## rock-salt PbSe [Fm-3m]
PW91 results
B0: 47 GPa
measured: bulk modulus = 54 GPa (cubic, from elastic constants)

## Mg₂TlInH₆ [P4/mmm, no. 123]
PBE results
calculated band gap Eg: 0.2 eV

## rock-salt TiC, +1% equibiaxial strain in (111)
PBEsol results
N(EF): 0.152 states/eV per atom
E_strain: 3.200 meV per atom
average in-plane stress (σxx + σyy)/2 (tensile > 0): 5.259 GPa

## T2-V₅B₂Si
PBEsol results
mean density of states in a window of roughly ±0.4 eV centred on EF: 0.478 states/eV per atom

## OsPb [P2₁3, no. 198]
LDA results
B0: 167 GPa

## LiAlS₂ [P3m1, no. 156]
r²SCAN+D3(BJ) results
remark: without LO-TO splitting
maximum zone-center phonon frequency (no LO-TO splitting): 576 cm⁻¹

## Sr₆CN₂Te [P4/mmm, no. 123], at 6 GPa
PBEsol results
remark: doubtful: the gap is so narrow that the bands may be crossed or inverted
calculated band gap Eg: 0.1 eV

## Ge₂Si₃ [Imm2, no. 44], +1% uniaxial deformation along [001], cell otherwise fixed
Tersoff (force field) results
E_strain: 0.922 meV per atom
uniaxial stress (tension positive): 1.392 GPa

## Sn3SiO8 [Pmmm], +1% biaxial strain in the (010) plane
PBE results
hole effective mass (harmonic mean over directions): 1.987 m_e
E_strain: 3.312 meV per atom
average in-plane stress (σxx + σyy)/2 (tensile > 0): 4.521 GPa

## HfZrSe4, sheet
PBE results
hole effective mass (harmonic mean over directions): 0.178 m_e

## Ga₃AlP₄ [Pmm2, no. 25]
PET-OMat-S (machine-learned potential) results
mean atomic volume: 21 Å^3/atom

## In3AlB2N6 [Cm]
HSE06 results
calculated smallest direct gap: 1.727 eV